First-principles data

* ZrRuRhGa [F-43m], (110) surface, 11.0 Å film: HSE (remark: doubtful: it includes the strain energy of another functional's geometry) surface energy 2.3 J/m2
* CsRbSb2S4 [C2], (100)-oriented surface, 15.8 Å slab: GGA-PBEsol surface energy 0.2 J/m2
* CuSn4 [P4/nbm], (100)-oriented surface, 9.4 Å slab: HSEsol+SOC (remark: doubtful: it includes the strain energy of another functional's geometry) surface energy 0.7 J/m2
* HfTi2AlN [Cmcm], (110)-oriented surface, 6.0 Å slab: r2SCAN+SOC (remark: doubtful: it includes the strain energy of another functional's geometry) surface energy 2.4 J/m2
* Au3In4Sb2 [Immm], (010)-oriented surface, 7.0 Å slab: GGA-PBEsol (remark: doubtful: the cell's symmetry or starting geometry may have kept it from a lower structure) surface energy 0.6 J/m2
* XA-type Fe2CoSi, (110)-oriented surface, 5.9 Å slab: BEEF-vdW (remark: doubtful: it includes the strain energy of another functional's geometry) surface energy 2.3 J/m2
* HfWO4 [Cmmm], (100)-oriented surface, 6.8 Å slab: GGA-PBEsol surface energy 0.8 J/m2
* SrPtO3 [R-3], (10-11)-oriented surface, 9.2 Å slab: GGA-PBEsol surface energy 1.0 J/m2
* Ir2Si [Fm-3m], (311) surface, 11.8 Å film: r2SCAN+SOC (remark: doubtful: it includes the strain energy of another functional's geometry) surface energy 2.5 J/m2
* InGa2P2Sb [Cm], (010)-oriented surface, 4.1 Å slab: SCAN+rVV10 (remark: doubtful: it includes the strain energy of another functional's geometry) surface energy 0.6 J/m2
* Ti4Mo3 [R-3m], (10-11) surface, 11.3 Å film: EAM (force field) surface energy 1.9 J/m2
* GaAl2B2As5 [R3m], (11-20) surface, 7.5 Å film: r2SCAN+D4 surface energy 0.7 J/m2
* SrMgPdGe2 [I-4m2], (100)-oriented surface, 8.6 Å slab: r2SCAN+rVV10 surface energy 1.2 J/m2
* CdInPS [R3m], (11-20) surface, 6.2 Å film: HSE surface energy 0.6 J/m2
* Ba2OsH6 [Fm-3m], (111)-oriented surface, 18.4 Å slab: MACE-MPA-0 (machine-learned potential) surface energy 0.4 J/m2
* Pd3Ni2 [C2/c], (110)-oriented surface, 8.2 Å slab: vdW-DF-C09 (remark: doubtful: it includes the strain energy of another functional's geometry) surface energy 2.4 J/m2